Relaxed structures from a DFT study of these cases:
- tricarbonyl(trimethylenemethane)ruthenium adsorbed on a full inhibitor layer of 1,3-diisopropylimidazol-2-ylidene (bound by IiPr + H* → C9H17N2*; 0.7 per nm²) on methylated amorphous SiO2 (a model of SiOCH), with 2.8 Si-CH3 and 1.4 OH per nm²
- the reaction [C9H17N2]* + Ru(tmm)(CO)3 → [C9H17N2]Ru(tmm)(CO)2* + CO (Ru(tmm)(CO)3 = tricarbonyl(trimethylenemethane)ruthenium) at a full inhibitor layer of 1,3-diisopropylimidazol-2-ylidene (bound by IiPr + H* → C9H17N2*; 0.7 per nm²) on methylated amorphous SiO2 (a model of SiOCH), with 2.8 Si-CH3 and 1.4 OH per nm²
- the reaction Ru(tmm)(CO)3 → Ru(tmm)(CO)2* + CO (Ru(tmm)(CO)3 = tricarbonyl(trimethylenemethane)ruthenium) at a full inhibitor layer of 1,3-diisopropylimidazol-2-ylidene (bound by IiPr + H* → C9H17N2*; 0.7 per nm²) on methylated amorphous SiO2 (a model of SiOCH), with 2.8 Si-CH3 and 1.4 OH per nm²
- the reaction O-H* + Ru(tmm)(CO)3 → O-Ru(CO)3(tmm·H)* (Ru(tmm)(CO)3 = tricarbonyl(trimethylenemethane)ruthenium) at a full inhibitor layer of 1,3-diisopropylimidazol-2-ylidene (bound by IiPr + H* → C9H17N2*; 0.7 per nm²) on methylated amorphous SiO2 (a model of SiOCH), with 2.8 Si-CH3 and 1.4 OH per nm²

They can include metastable forms and reference structures, such as a clean host or a free molecule. Learned potentials proposed many of the starting structures, and made any amorphous part.

A slab (C13H36N2O56Si29), relaxed in r2SCAN+rVV10 with the first 34 atoms held:
136
Lattice="12.0481 0 0 -0.1842 12.0409 0 0 0 27.5" pbc="T T F"
H 6.495 8.504 6
H 1.397 2.37 6.221
H 5.891 4.253 6.189
H 11.44 11.547 6.235
O 0.269 11.591 6.618
O 0.771 2.226 6.933
O 8.161 3.645 7.092
H 10.633 4.226 7.212
Si 6.606 3.958 7.436
Si 6.571 8.685 7.449
Si 0.771 0.764 7.654
O 7.192 10.182 7.743
H 2.94 4.14 7.884
Si 9.444 3.98 8.027
O 5.941 2.668 8.148
O 7.549 7.546 8.092
O 5.076 8.57 8.086
O 2.237 0.405 8.21
O 6.488 5.182 8.481
O 9.145 0.083 8.704
O 11.695 0.874 8.784
O 9.067 5.368 8.81
O 3.884 10.753 8.875
O 9.703 2.679 8.951
Si 7.654 6.183 8.968
Si 7.948 10.878 9
Si 3.326 0.06 9.347
Si 10.2 1.178 9.301
Si 4.285 9.267 9.312
O 8.806 9.659 9.647
O 2.968 8.441 9.835
O 6.863 11.426 10.101
O 5.329 9.28 10.562
O 2.308 11.819 10.685
Si 3.014 4.296 9.327
O 3.026 5.893 9.454
O 4.475 1.162 9.664
Si 5.368 2.515 9.67
O 4.376 3.74 9.992
O 1.792 3.609 10.143
O 7.307 6.463 10.517
Si 2.853 7.019 10.566
O 6.536 2.647 10.807
O 10.321 1.084 10.902
Si 9.195 9.493 11.22
O 1.405 6.777 11.263
O 11.723 3.245 11.543
O 10.663 10.048 11.512
O 4.131 7.031 11.579
Si 1.289 3.305 11.655
O 9.019 7.974 11.72
Si 7.087 11.479 11.715
O 9.044 3.156 11.887
Si 7.679 7.095 11.949
Si 4.972 8.395 11.914
O 7.927 0.858 12.033
Si 10.466 2.309 11.955
Si 7.578 2.422 12.036
Si 1.996 0.289 12.126
O 8.149 10.344 12.101
O 1.978 1.925 12.196
O 0.312 11.833 12.337
O 6.407 7.958 12.52
O 1.689 4.564 12.638
Si 1.161 6.11 12.725
Si 11.408 10.634 12.825
O 5.858 11.306 12.758
O 3.992 9.242 12.878
O 8.01 5.972 13.038
O 11.702 6.118 13.336
O 0.258 9.363 13.306
O 2.731 11.602 13.253
O 10.763 1.809 13.434
O 7.045 2.757 13.535
H 9.236 3.867 13.74
O 1.936 7.168 13.708
O 10.42 11.258 13.941
Si 3.356 10.275 13.951
Si 1.137 8.469 14.321
Si 5.954 11.285 14.42
Si 10.357 0.741 14.623
O 9.188 4.276 14.615
Si 8.52 5.763 14.568
O 8.731 0.966 14.742
H 7.039 9.148 14.737
H 8.262 10.418 14.711
H 3.191 1.607 14.851
H 1.404 1.655 14.923
Si 7.393 1.855 14.894
H 2.338 3.154 14.944
Si 11.319 6.444 14.917
O 2.272 9.478 14.882
O 6.179 0.761 14.979
O 9.734 6.792 14.97
O 4.518 10.731 14.955
C 7.264 10.166 15.061
C 2.326 2.116 15.28
O 0.098 7.806 15.38
H 6.269 5.438 15.483
H 11.5 4.104 15.701
C 7.133 6.051 15.741
H 6.831 7.099 15.687
O 11.128 0.966 15.949
C 11.863 5.079 16.029
H 0.908 5.059 16.062
H 7.257 10.192 16.154
H 11.11 10.211 16.294
C 7.348 2.77 16.491
H 6.532 3.488 16.554
H 8.289 3.282 16.677
C 2.377 2.063 16.795
H 7.422 5.835 16.771
H 0.192 0.342 16.871
H 4.518 2.326 16.903
H 11.507 5.248 17.049
H 3.579 3.8 17.094
H 1.474 2.525 17.201
N 2.315 0.654 17.252
H 7.203 2.023 17.276
C 0.986 12 17.299
C 3.614 2.741 17.352
C 11.026 9.994 17.358
H 0.744 8.798 17.499
H 10.378 9.126 17.472
H 4.383 0.179 17.628
C 3.177 11.889 17.641
N 1.287 10.769 17.729
H 10.554 10.855 17.836
C 2.644 10.679 17.947
C 0.322 9.681 17.984
H 3.114 9.764 18.257
H 3.68 2.653 18.438
C 0.217 9.444 19.485
H 11.602 8.6 19.673
H 1.188 9.221 19.931
H 11.851 10.325 19.98

A slab (C13H36N2O56Si29), relaxed in r2SCAN+rVV10 with the first 34 atoms held:
136
Lattice="12.0481 0 0 -0.1842 12.0409 0 0 0 27.5" pbc="T T F"
H 6.495 8.504 6
H 1.397 2.37 6.221
H 5.891 4.253 6.189
H 11.44 11.547 6.235
O 0.269 11.591 6.618
O 0.771 2.226 6.933
O 8.161 3.645 7.092
H 10.633 4.226 7.212
Si 6.606 3.958 7.436
Si 6.571 8.685 7.449
Si 0.771 0.764 7.654
O 7.192 10.182 7.743
H 2.94 4.14 7.884
Si 9.444 3.98 8.027
O 5.941 2.668 8.148
O 7.549 7.546 8.092
O 5.076 8.57 8.086
O 2.237 0.405 8.21
O 6.488 5.182 8.481
O 9.145 0.083 8.704
O 11.695 0.874 8.784
O 9.067 5.368 8.81
O 3.884 10.753 8.875
O 9.703 2.679 8.951
Si 7.654 6.183 8.968
Si 7.948 10.878 9
Si 3.326 0.06 9.347
Si 10.2 1.178 9.301
Si 4.285 9.267 9.312
O 8.806 9.659 9.647
O 2.968 8.441 9.835
O 6.863 11.426 10.101
O 5.329 9.28 10.562
O 2.308 11.819 10.685
Si 3.014 4.298 9.327
O 3.032 5.894 9.455
O 4.475 1.16 9.662
Si 5.367 2.514 9.67
O 4.375 3.737 9.993
O 1.788 3.617 10.141
O 7.305 6.466 10.516
Si 2.855 7.019 10.567
O 6.535 2.64 10.806
O 10.317 1.083 10.903
Si 9.197 9.495 11.219
O 1.403 6.781 11.256
O 11.717 3.243 11.536
O 10.662 10.056 11.513
O 4.13 7.03 11.584
Si 1.282 3.309 11.65
O 9.023 7.976 11.717
Si 7.085 11.475 11.715
O 9.038 3.154 11.885
Si 7.682 7.097 11.946
Si 4.972 8.396 11.914
O 7.924 0.854 12.045
Si 10.46 2.31 11.955
Si 7.575 2.418 12.037
Si 1.996 0.293 12.126
O 8.146 10.341 12.1
O 1.978 1.93 12.186
O 0.311 11.842 12.343
O 6.408 7.957 12.519
O 1.671 4.571 12.636
Si 1.145 6.119 12.717
Si 11.4 10.646 12.828
O 5.851 11.296 12.751
O 3.983 9.243 12.872
O 8.022 5.97 13.028
O 11.683 6.14 13.318
O 0.25 9.376 13.312
O 2.73 11.61 13.26
O 10.757 1.822 13.438
O 7.039 2.758 13.533
O 1.921 7.172 13.704
H 9.216 3.856 13.77
Si 3.352 10.275 13.95
O 10.403 11.272 13.934
Si 1.125 8.473 14.321
Si 5.955 11.275 14.412
Si 10.363 0.752 14.632
O 9.156 4.274 14.64
Si 8.502 5.766 14.568
H 7.074 9.15 14.692
H 8.271 10.443 14.724
O 8.739 0.998 14.775
H 1.598 1.717 14.785
Si 7.382 1.861 14.897
H 2.382 3.295 14.863
Si 11.308 6.449 14.906
O 2.266 9.479 14.881
O 6.182 0.751 14.965
H 3.37 1.826 14.952
O 9.721 6.785 14.981
C 7.271 10.162 15.047
O 4.522 10.717 14.951
C 2.415 2.273 15.242
H 6.199 5.528 15.344
O 0.084 7.81 15.378
H 11.529 4.092 15.608
C 7.076 6.078 15.689
H 6.834 7.143 15.661
O 11.16 0.955 15.945
H 0.923 5.06 15.996
C 11.877 5.059 15.975
H 7.242 10.159 16.141
H 11.229 10.301 16.449
C 7.263 2.791 16.482
H 6.418 3.479 16.494
C 2.243 2.264 16.748
H 8.173 3.344 16.696
H 7.281 5.805 16.725
H 0.227 0.381 16.951
H 1.228 2.587 16.991
H 11.526 5.179 17.003
N 2.314 0.869 17.235
H 4.28 2.83 17.217
H 3.136 4.162 17.157
C 1.24 0.077 17.334
H 7.113 2.053 17.274
H 1.064 8.922 17.38
C 3.448 0.149 17.536
H 4.436 0.568 17.467
C 3.261 3.125 17.472
C 11.262 9.988 17.493
H 10.693 9.064 17.586
N 1.485 10.91 17.712
C 2.857 10.933 17.845
C 0.631 9.734 17.968
H 3.423 10.056 18.098
H 10.779 10.765 18.089
H 3.139 3.076 18.555
C 0.689 9.383 19.449
H 0.108 8.479 19.634
H 1.712 9.205 19.785
H 0.265 10.192 20.048

A slab (C20H42N2O59RuSi29), relaxed in r2SCAN+rVV10 with the first 34 atoms held:
153
Lattice="12.0481 0 0 -0.1842 12.0409 0 0 0 30" pbc="T T F"
H 6.495 8.504 6
H 1.397 2.37 6.221
H 5.891 4.253 6.189
H 11.44 11.547 6.236
O 0.269 11.591 6.618
O 0.771 2.226 6.933
O 8.161 3.645 7.092
H 10.633 4.226 7.212
Si 6.606 3.958 7.436
Si 6.571 8.685 7.449
Si 0.771 0.764 7.654
O 7.192 10.182 7.744
H 2.94 4.14 7.884
Si 9.444 3.98 8.027
O 5.941 2.668 8.148
O 7.549 7.546 8.092
O 5.076 8.57 8.086
O 2.237 0.405 8.21
O 6.488 5.182 8.481
O 9.145 0.083 8.704
O 11.695 0.874 8.784
O 9.067 5.368 8.81
O 3.884 10.753 8.875
O 9.703 2.679 8.951
Si 7.654 6.183 8.968
Si 7.948 10.878 9.001
Si 3.326 0.06 9.346
Si 10.2 1.178 9.301
Si 4.285 9.267 9.312
O 8.806 9.659 9.647
O 2.968 8.441 9.835
O 6.863 11.426 10.101
O 5.329 9.28 10.562
O 2.308 11.819 10.685
Si 3.02 4.299 9.326
O 3.04 5.896 9.451
O 4.476 1.16 9.662
Si 5.369 2.511 9.67
O 4.379 3.736 9.994
O 1.792 3.623 10.143
O 7.305 6.465 10.516
Si 2.857 7.018 10.565
O 6.538 2.63 10.806
O 10.319 1.085 10.904
Si 9.195 9.493 11.219
O 1.406 6.772 11.254
O 11.721 3.245 11.533
O 10.659 10.06 11.508
O 4.132 7.03 11.582
Si 1.286 3.311 11.651
O 9.023 7.973 11.718
Si 7.085 11.474 11.715
O 9.039 3.155 11.876
Si 7.682 7.094 11.948
Si 4.974 8.395 11.914
Si 10.462 2.315 11.953
Si 7.579 2.415 12.037
Si 1.997 0.296 12.125
O 7.929 0.849 12.058
O 8.143 10.336 12.1
O 1.981 1.932 12.187
O 0.309 11.851 12.342
O 6.41 7.957 12.519
O 1.674 4.568 12.643
Si 1.148 6.118 12.719
O 5.85 11.294 12.749
Si 11.395 10.656 12.823
O 3.988 9.242 12.874
O 8.013 5.965 13.031
O 11.688 6.138 13.322
O 0.249 9.389 13.305
O 2.735 11.608 13.25
O 10.755 1.836 13.442
O 7.046 2.762 13.531
O 1.922 7.182 13.697
H 9.232 3.867 13.801
Si 3.358 10.279 13.946
O 10.387 11.287 13.918
Si 1.123 8.483 14.31
Si 5.96 11.275 14.411
Si 10.373 0.762 14.633
Si 8.497 5.784 14.573
H 2.011 2.929 14.679
O 9.143 4.288 14.666
H 7.096 9.155 14.679
H 8.278 10.459 14.729
O 8.76 1.043 14.831
Si 7.378 1.879 14.906
Si 11.302 6.464 14.906
O 2.267 9.486 14.875
O 6.198 0.75 14.96
H 1.402 1.314 15.047
H 3.169 1.636 15.012
O 9.718 6.813 14.954
C 7.28 10.167 15.045
O 4.524 10.722 14.953
C 2.187 2.035 15.278
H 6.204 5.571 15.404
O 0.083 7.826 15.37
H 11.507 4.119 15.637
C 7.096 6.117 15.716
H 6.863 7.184 15.689
O 11.217 0.922 15.927
C 11.843 5.09 16.003
H 0.887 5.097 16.062
H 7.245 10.155 16.138
H 6.317 3.509 16.405
H 3.147 4.243 16.365
C 7.174 2.838 16.464
H 11.179 10.648 16.531
C 2.128 2.418 16.743
H 8.056 3.422 16.712
H 7.329 5.851 16.747
H 1.13 2.79 16.978
H 4.194 3.003 17.026
H 11.46 5.216 17.018
H 1.135 9.241 17.05
C 3.194 3.435 17.096
H 0.183 0.587 17.3
H 6.992 2.126 17.273
H 10.775 9.152 17.388
H 4.396 0.819 17.487
C 11.281 10.112 17.475
C 3.417 0.386 17.596
N 2.256 1.158 17.564
C 1.191 0.311 17.662
C 0.682 9.853 17.829
H 3.448 10.244 17.827
N 1.475 11.108 17.794
C 2.857 11.141 17.756
C 10.078 2.041 18.132
H 3.062 3.86 18.088
H 10.778 10.699 18.247
O 9.452 1.149 18.432
H 0.391 8.135 19.058
C 0.839 9.125 19.156
H 1.886 8.99 19.432
O 0.291 4.456 19.47
C 0.808 3.436 19.586
Ru 1.679 1.818 20.039
H 0.327 9.648 19.965
H 11.555 11.774 20.047
C 3.412 2.536 20.199
O 4.46 2.953 20.426
H 1.912 11.091 20.569
C 11.915 0.605 20.663
H 11.045 1.204 20.896
C 1.98 11.99 21.166
C 0.969 0.62 21.561
H 3.038 0.029 21.802
C 1.221 1.926 22.126
H 0.374 2.562 22.356
H 2.088 2.058 22.762

A slab (C19H42N2O58RuSi29), relaxed in r2SCAN+rVV10 with the first 34 atoms held:
151
Lattice="12.0481 0 0 -0.1842 12.0409 0 0 0 30" pbc="T T F"
H 6.495 8.504 6
H 1.397 2.37 6.221
H 5.891 4.253 6.189
H 11.44 11.547 6.236
O 0.269 11.591 6.618
O 0.771 2.226 6.933
O 8.161 3.645 7.092
H 10.633 4.226 7.212
Si 6.606 3.958 7.436
Si 6.571 8.685 7.449
Si 0.771 0.764 7.654
O 7.192 10.182 7.744
H 2.94 4.14 7.884
Si 9.444 3.98 8.027
O 5.941 2.668 8.148
O 7.549 7.546 8.092
O 5.076 8.57 8.086
O 2.237 0.405 8.21
O 6.488 5.182 8.481
O 9.145 0.083 8.704
O 11.695 0.874 8.784
O 9.067 5.368 8.81
O 3.884 10.753 8.875
O 9.703 2.679 8.951
Si 7.654 6.183 8.968
Si 7.948 10.878 9.001
Si 3.326 0.06 9.346
Si 10.2 1.178 9.301
Si 4.285 9.267 9.312
O 8.806 9.659 9.647
O 2.968 8.441 9.835
O 6.863 11.426 10.101
O 5.329 9.28 10.562
O 2.308 11.819 10.685
Si 3.021 4.297 9.329
O 3.04 5.893 9.453
O 4.475 1.16 9.661
Si 5.369 2.51 9.67
O 4.384 3.738 9.994
O 1.801 3.611 10.151
O 7.316 6.455 10.522
Si 2.858 7.018 10.566
O 6.538 2.617 10.81
O 10.321 1.085 10.904
O 1.405 6.777 11.248
Si 9.197 9.482 11.213
O 11.725 3.251 11.543
O 10.673 10.039 11.475
O 4.134 7.031 11.582
Si 1.296 3.316 11.665
O 9.025 7.967 11.72
Si 7.087 11.466 11.716
Si 10.462 2.328 11.932
O 9.037 3.154 11.867
Si 4.974 8.396 11.916
Si 7.578 2.408 12.04
Si 7.685 7.086 11.958
Si 1.999 0.298 12.129
O 7.935 0.842 12.074
O 8.16 10.341 12.097
O 1.97 1.932 12.21
O 0.306 11.845 12.332
O 6.412 7.955 12.515
O 1.673 4.578 12.642
Si 1.146 6.127 12.715
O 5.849 11.278 12.739
Si 11.412 10.628 12.783
O 3.991 9.251 12.868
O 8.022 5.973 13.055
O 11.681 6.162 13.303
O 0.245 9.376 13.305
O 2.727 11.614 13.256
O 10.741 1.82 13.425
O 7.07 2.764 13.538
O 1.923 7.182 13.694
H 9.205 3.87 13.752
Si 3.352 10.281 13.946
O 10.361 11.26 13.859
Si 1.131 8.48 14.32
Si 5.945 11.264 14.406
Si 10.293 0.709 14.514
O 9.173 4.261 14.635
Si 8.521 5.76 14.594
H 7.026 9.127 14.703
H 8.25 10.391 14.735
O 6.196 0.745 14.923
O 8.751 1.023 14.876
Si 7.352 1.881 14.922
Si 11.334 6.457 14.906
O 2.272 9.481 14.862
O 9.746 6.776 14.991
C 7.241 10.14 15.05
O 4.51 10.733 14.954
O 0.088 7.833 15.377
H 6.247 5.5 15.469
H 11.539 4.128 15.676
H 6.874 7.128 15.73
O 11.256 0.861 15.794
H 1.017 5.028 15.781
C 7.133 6.067 15.756
C -0.064 5.088 15.937
H 10.544 9.794 16.095
H 7.195 10.152 16.141
H 1.21 2.103 16.193
H 2.907 1.633 16.396
C 7.154 2.799 16.493
H 6.216 3.356 16.5
H 10.937 0.805 16.707
H 7.977 3.471 16.713
C 2.079 2.189 16.844
H 7.395 5.813 16.783
H 2.376 3.237 16.903
H 9.317 8.857 16.942
H 11.809 5.264 16.999
C 9.999 9.704 17.034
H 9.407 10.603 17.185
H 7.096 2.049 17.286
H 2.926 11.505 17.347
H 1.44 9.196 17.411
C 1.195 10.195 17.721
C 1.921 11.329 17.689
H 11.529 8.566 17.949
O 10.192 3.539 17.968
N 1.296 0.284 18.187
C 1.767 1.676 18.245
C 10.956 9.464 18.19
N -0.046 10.514 18.231
C 10.408 2.505 18.438
C -0.128 11.85 18.529
O 7.738 11.88 18.524
H 3.845 1.276 18.733
H 0.936 2.237 18.67
C 8.981 0.201 18.822
C 2.98 1.788 19.161
H 3.246 2.839 19.286
H 9.692 8.28 19.424
Ru 10.562 0.956 19.484
C 10.261 9.207 19.515
H 9.576 10.006 19.781
H 2.783 1.363 20.145
H 10.984 9.088 20.322
C 11.946 1.848 21.032
H -0.028 2.929 21.003
H 0.828 1.309 21.163
C 9.541 1.937 21.204
H 9.548 3.02 21.163
C 10.507 11.872 21.434
C 10.751 1.253 21.538
H 8.595 1.481 21.471
H 11.422 11.305 21.552
H 9.593 11.369 21.724
